Calculated properties

Formula	Symmetry	Functional	Bulk modulus B [GPa]
tetragonal LaScAs$_2$	P4/mmm	DFT-PBEsol	76
Ta2NbB6	R-3m	DFT-PBEsol	314